According to r2SCAN, Zr6Pt16Al7 (#225) has a d_NN(Pt–Al) of 2.52 Å and a d_NN(Zr–Pt) of 2.84 Å.

According to r2SCAN+rVV10, BaP2S6 (#15) (remark: elastically unstable) has a crystallographic density D_x of 2.80 g/cm^3.